| Crystal | Symmetry | Method | Remark | Bulk elastic modulus [GPa] |
|---|---|---|---|---|
| ordered Mo0.75W0.25S2 | Pmm2 | GFN1-xTB (tight binding) | doubtful: it relaxed to a cell whose proportions differ from the given one's by over 8% | 56 |